{"formula": "Ni3Pt", "sg": "C2/m, monoclinic", "case": "under uniaxial strain of +0.5% in the [001] direction", "xc": "PET-OMat-S (machine-learned potential)", "energy relative to the unstrained cell [meV/atom]": 0.202, "uniaxial stress, positive in tension [GPa]": 1.107}
{"formula": "PtSe4Sn", "case": "two-dimensional (2D) nanosheet, biaxially strained in plane by -1.2%", "xc": "GGA-PBE", "energy relative to the unstrained cell [meV/atom]": 3.272, "mean in-plane stress, positive in tension [N/m]": -1.052}
{"formula": "forsterite (Mg2O4Si)", "case": "under uniaxial strain of -0.75% in the [100] direction", "xc": "PET-MAD-S 1.6 (machine-learned potential)", "energy relative to the unstrained cell [meV/atom]": 0.316, "uniaxial stress, positive in tension [GPa]": -1.313}
{"formula": "Mg4MnO5", "sg": "I4/mmm, tetragonal", "case": "under biaxial strain of -2% in the (001) plane", "xc": "rigid-ion Morse (force field)", "energy relative to the unstrained cell [meV/atom]": 8.300, "mean in-plane stress, positive in tension [GPa]": -7.109}
{"formula": "Fe2CoAl", "sg": "P4/mmm", "case": "+3% shear strain between [110] and [001]", "xc": "MACE-MPA-0 (machine-learned potential)", "remark": "doubtful: it relaxed to a cell whose proportions differ from the given one's by over 8%", "energy relative to the unstrained cell [meV/atom]": 4.600, "shear stress [GPa]": 4.099}
{"formula": "ordered W0.5Mo0.5O3", "sg": "Pmm2, orthorhombic", "case": "+2.4% biaxial strain parallel to (001), zero out-of-plane strain", "xc": "PET-OMat-S (machine-learned potential)", "energy relative to the unstrained cell [meV/atom]": 25.09, "mean in-plane stress, positive in tension [GPa]": 11.15}
{"formula": "8H-CSi", "sg": "P63mc, hexagonal", "case": "+2% biaxial strain parallel to (0001), zero out-of-plane strain", "xc": "GGA-PBEsol", "energy relative to the unstrained cell [meV/atom]": 14.87, "mean in-plane stress, positive in tension [GPa]": 11.10}
{"formula": "C4N2Ta3Ti3", "sg": "P4mm, tetragonal", "case": "+2.4% [110]/[001] shear strain", "xc": "PET-OMat-S (machine-learned potential)", "energy relative to the unstrained cell [meV/atom]": 2.523, "shear stress [GPa]": 3.227}
{"formula": "Zr3SiO8", "sg": "P-43m", "case": "+3.6% uniaxial strain along [110]", "xc": "GGA-PBEsol", "energy relative to the unstrained cell [meV/atom]": 9.477, "uniaxial stress, positive in tension [GPa]": 8.067}
{"formula": "CaCH2O3Cl", "sg": "C2/m, monoclinic", "case": "under biaxial strain of +2% in the (001) plane", "xc": "GGA-PBE", "energy relative to the unstrained cell [meV/atom]": 3.070, "mean in-plane stress, positive in tension [GPa]": 2.191}
{"formula": "Si6TaTiV", "sg": "P2, monoclinic", "case": "ε = +3% along [010], all other strain components zero", "xc": "PET-MAD-S 1.6 (machine-learned potential)", "energy relative to the unstrained cell [meV/atom]": 13.35, "uniaxial stress, positive in tension [GPa]": 10.29}
{"formula": "Si2GeSn", "sg": "Cm", "case": "-2.4% uniaxial strain along [100]", "xc": "GFN1-xTB (tight binding)", "energy relative to the unstrained cell [meV/atom]": -3.165, "uniaxial stress, positive in tension [GPa]": -0.969}
{"formula": "2H-CuAlO2", "sg": "P63/mmc", "case": "-4.5% uniaxial strain along [0001]", "xc": "GGA-PBEsol", "energy relative to the unstrained cell [meV/atom]": 36.17}
{"formula": "Co3GeSi2Ti3", "sg": "P-62m, hexagonal", "case": "under biaxial strain of -0.8% in the (0001) plane", "xc": "MACE-MPA-0 (machine-learned potential)", "energy relative to the unstrained cell [meV/atom]": 0.963, "mean in-plane stress, positive in tension [GPa]": -1.489}
{"formula": "AsGaIn2P2", "sg": "Imm2, orthorhombic", "case": "+1.5% biaxial strain parallel to (001), zero out-of-plane strain", "xc": "PET-MAD-S 1.6+D3(BJ) (machine-learned potential)", "energy relative to the unstrained cell [meV/atom]": 4.836, "mean in-plane stress, positive in tension [GPa]": 2.053}
{"formula": "Sn2Ge3Si3", "sg": "Cm", "case": "-2% uniaxial strain along [100]", "xc": "GFN1-xTB (tight binding)", "energy relative to the unstrained cell [meV/atom]": 3.236, "uniaxial stress, positive in tension [GPa]": -2.053}
{"formula": "As2Se3", "sg": "C2/m, monoclinic", "case": "+4.5% biaxial strain parallel to (100), zero out-of-plane strain", "xc": "DFT-LDA", "energy relative to the unstrained cell [meV/atom]": 31.09, "mean in-plane stress, positive in tension [GPa]": 4.390}
{"formula": "Hf2N4NbZr", "sg": "P2/m, monoclinic", "case": "under biaxial strain of -1.2% in the (001) plane", "xc": "SevenNet-0 (machine-learned potential)", "energy relative to the unstrained cell [meV/atom]": 3.088, "mean in-plane stress, positive in tension [GPa]": -3.655}
{"formula": "CdHgSTe", "sg": "P3m1, trigonal", "case": "ε = +2.4% along [0001], all other strain components zero", "xc": "Stillinger-Weber (force field)", "energy relative to the unstrained cell [meV/atom]": 4.653, "uniaxial stress, positive in tension [GPa]": 2.114}
{"formula": "Al3AsGa3P5", "sg": "P3m1, trigonal", "case": "under biaxial strain of +1% in the (0001) plane", "xc": "PET-OMat-S+D3(BJ) (machine-learned potential)", "energy relative to the unstrained cell [meV/atom]": 2.490, "mean in-plane stress, positive in tension [GPa]": 1.876}
{"formula": "GaAl2PAs2", "sg": "P3m1", "case": "-1.2% biaxial strain in the (0001) plane", "xc": "GGA-PBEsol", "energy relative to the unstrained cell [meV/atom]": 3.444, "mean in-plane stress, positive in tension [GPa]": -2.117}
{"formula": "InGa5N6", "sg": "P31m", "case": "-2% biaxial strain in the (10-10) plane", "xc": "GFN1-xTB (tight binding)", "energy relative to the unstrained cell [meV/atom]": 6.355, "mean in-plane stress, positive in tension [GPa]": -3.848}
{"formula": "Sb2Se2Te", "sg": "R-3m, rhombohedral", "case": "under biaxial strain of +2% in the (0001) plane", "xc": "r²SCAN+rVV10", "energy relative to the unstrained cell [meV/atom]": 5.935, "mean in-plane stress, positive in tension [GPa]": 1.618}
{"formula": "CrSi6Zr2", "sg": "C222, orthorhombic", "case": "under biaxial strain of -3.6% in the (100) plane", "xc": "MACE-MPA-0 (machine-learned potential)", "energy relative to the unstrained cell [meV/atom]": 45.72, "mean in-plane stress, positive in tension [GPa]": -14.61}
{"formula": "O3SrTi", "sg": "Imma, orthorhombic", "case": "-2.4% biaxial strain parallel to (001), zero out-of-plane strain", "xc": "rigid-ion Morse (force field)", "remark": "doubtful", "energy relative to the unstrained cell [meV/atom]": 19.16, "mean in-plane stress, positive in tension [GPa]": -11.25}
{"formula": "wurtzite InSb", "case": "under uniaxial strain of +1.2% in the [11-20] direction", "xc": "PET-OMat-S (machine-learned potential)", "energy relative to the unstrained cell [meV/atom]": 0.773, "uniaxial stress, positive in tension [GPa]": 0.574}
{"formula": "IrNiSi2", "sg": "Pmn21, orthorhombic", "case": "under biaxial strain of -3% in the (001) plane", "xc": "PET-OMAD-S (machine-learned potential)", "energy relative to the unstrained cell [meV/atom]": 25.17, "mean in-plane stress, positive in tension [GPa]": -10.55}
{"formula": "o-HfO2", "sg": "Pca21, orthorhombic", "case": "under uniaxial strain of +2.4% in the [100] direction", "xc": "GGA-PBEsol", "energy relative to the unstrained cell [meV/atom]": 6.019, "uniaxial stress, positive in tension [GPa]": 7.123}
{"formula": "Al2CuNi", "sg": "P4/mmm, tetragonal", "case": "under biaxial strain of +2% in the (001) plane", "xc": "MACE-MPA-0 (machine-learned potential)", "energy relative to the unstrained cell [meV/atom]": 2.690, "mean in-plane stress, positive in tension [GPa]": 1.797}
{"formula": "BaCaTi2O6", "sg": "Imm2", "case": "+2% biaxial strain in the (100) plane", "xc": "rigid-ion Morse (force field)", "remark": "doubtful", "energy relative to the unstrained cell [meV/atom]": 10.27, "mean in-plane stress, positive in tension [GPa]": 6.561}
{"formula": "O4SiZr", "sg": "F-43m, cubic", "case": "under biaxial strain of -0.5% in the (110) plane", "xc": "DFT-LDA", "energy relative to the unstrained cell [meV/atom]": 0.375, "mean in-plane stress, positive in tension [GPa]": -0.521}
{"formula": "CuPt-ordered GaP0.5As0.5", "case": "under uniaxial strain of -2% in the [11-20] direction", "xc": "PET-OMAD-S (machine-learned potential)", "energy relative to the unstrained cell [meV/atom]": 3.111, "uniaxial stress, positive in tension [GPa]": -2.307}